Computed values

[PET-OMat-S (machine-learned potential)] ordered Al0.25Ga0.75As0.25Sb0.75 (P3m1) (remark: without LO-TO splitting): highest Γ-point phonon frequency = 315 cm-1
[MACE-MPA-0 (machine-learned potential)] Ta12FeOs3 (I4/mmm) (remark: without LO-TO splitting): highest Γ-point phonon frequency = 197 cm-1
[PET-OMAD-S (machine-learned potential)] GaAl7N2As6 (Pm) (remark: without LO-TO splitting): highest Γ-point phonon frequency = 635 cm-1
[PET-OMat-S (machine-learned potential)] In3Ru2Mn (P4/mmm) (remark: without LO-TO splitting): highest Γ-point phonon frequency = 194 cm-1
[DFT (r2SCAN)] Al2HgO4 (P-42m) (remark: without LO-TO splitting): highest Γ-point phonon frequency = 760 cm-1
[DFT (PBEsol)] ScZn2AgSe4 (Pm) (remark: without LO-TO splitting): highest Γ-point phonon frequency = 291 cm-1
[PET-OMat-S (machine-learned potential)] Nb15In (Pm-3m) (remark: without LO-TO splitting): highest Γ-point phonon frequency = 219 cm-1
[DFT (PBEsol)] NiRu5W2 (Amm2) (remark: without LO-TO splitting): highest Γ-point phonon frequency = 263 cm-1
[HSE12] Pd4TiMg (Cmmm) (remark: without LO-TO splitting): highest Γ-point phonon frequency = 320 cm-1
[MACE-MPA-0 (machine-learned potential)] AlZr4CN4 (Imm2) (remark: without LO-TO splitting): highest Γ-point phonon frequency = 529 cm-1
[DFT (r2SCAN)] Bi2CdPb2 (I4/mmm) (remark: doubtful: it relaxed to a cell whose proportions differ from the given one's by over 8%; without LO-TO splitting): highest Γ-point phonon frequency = 97 cm-1
[DFT (PBEsol)] ScInAl2N4 (P3m1), -1% uniaxial strain along [0001] (remark: without LO-TO splitting): highest Γ-point phonon frequency = 787 cm-1
[DFT (r2SCAN)] MnPtNi2 (P4/mmm) (remark: without LO-TO splitting): highest Γ-point phonon frequency = 262 cm-1
[DFT (PBEsol)] Li3NiBa2Si2 (P3m1) (remark: without LO-TO splitting): highest Γ-point phonon frequency = 468 cm-1
[PET-MAD-S 1.6 (machine-learned potential)] PbAg8 (I4/mmm) (remark: without LO-TO splitting): highest Γ-point phonon frequency = 140 cm-1
[PET-OMat-S (machine-learned potential)] ordered Mg0.25Cd0.75S0.5Se0.5 (R3m) (remark: without LO-TO splitting): highest Γ-point phonon frequency = 345 cm-1